First-principles data

compound	space group	system	method	remark	mean electron mass [electron masses]
KCNS	Pbcm	+2% uniaxial strain along [100]	LDA	-	0.80
indium gallium nitride (InGa6N7)	R3m	-	PBEsol	-	0.13
Cd5SeTe4	I-4m2	-	LDA	-	0.04
molybdenum trioxide-II	-	-	rev-vdW-DF2	doubtful: two programs disagree under rev-vdW-DF2	0.99
CBr2Se4	Pna2_1	-	r2SCAN+rVV10	-	0.50
CrCdO6I	P-31c	-	r2SCAN	-	0.46
cadmium yttrium oxide (Cd3Y2O6)	R3m	on the lattice of Mg3Y2O6	PBEsol	-	0.25
Na4MgSi2Se6	C2	-2% uniaxial strain along [100]	HSE06	doubtful	0.71
tristrontium tungstate (Sr3WO6)	C2/m	-	LMBJ	doubtful	1.59
potassium magnesium antimonide (KMg4Sb3)	R-3m	-	TASK	-	0.31
strontium calcium oxide (SrCaO2)	R-3m	-	PBEsol	-	0.52
Y2STeH2	P-3m1	-	r2SCAN	-	0.32
silver sodium indium telluride (AgNaIn2Te4)	I-42m	-	SCAN	-	0.09
calcium tin fluoride (Ca3SnF2)	Cmcm	-	HSE06	doubtful	0.50
intermetallic YCoZn4	F-43m	at 10 GPa	optPBE-vdW	doubtful: the gap is so narrow that the bands may be inverted	0.81
HfSiGe2O8	P-1	P-1 order with 50% unlike pairs	r2SCAN	-	0.37
sodium iron aluminum hydride (NaFeAlH6)	P312	+1.5% biaxial strain in the (0001) plane, other dimensions held	HSE06	-	1.09
monoclinic Ba2BiTaO6	-	-1.5% uniaxial strain along [010]	PBEsol	-	0.47
lutetium bismuth oxide (Lu3BiO6)	R-3	-	PBEsol	-	2.22
nitrogen (N)	P6_3/mmc	at 0.5 GPa	rev-vdW-DF2	-	1.61
lanthanum yttrium oxide (LaYO3)	P-6m2	-0.8% biaxial strain in the (0001) plane	LDA	-	0.52
TlSeS	P2_1/c	-	r2SCAN	-	0.69
InPO	C2/m	-	HSE06+D3(BJ)	-	0.26
carbon dioxide (CO2)	P2_1/c	-	HSE06	-	5.62
Cs2KHS2O8	C2/m	on the lattice of Cs2KHSe2O8	PBEsol	-	0.50
C4OS5	Pc	at 2 GPa	vdW-DF-cx	-	1.51
sodium calcium lutetium hydride (NaCaLuH6)	P-6	+1.6% biaxial strain in the (11-20) plane	r2SCAN+rVV10	-	1.05
Cd6ZnS2Se5	R3m	-	r2SCAN	-	0.11
barium indium gallium oxide (Ba2InGaO5)	Cm	-	mBJ	-	0.45
akimotoite (MgSiO3)	R-3	-1.5% uniaxial strain along [1-100]	AK13	-	0.47
cadmium gold fluoride (CdAuF5)	P-1	-	r2SCAN	doubtful	4.20
FrCsMnF5	Pmmm	on the lattice of FrRbMnF5	HSE06	doubtful	6.26